Task: estimate the PBEsol+DMFT result for a (110)-oriented orthorhombic Al₃CoCu₂Hf₂Zr surface (#38) (thickness t = 3.7 Å).
Answer: calculated bandgap 0.0 eV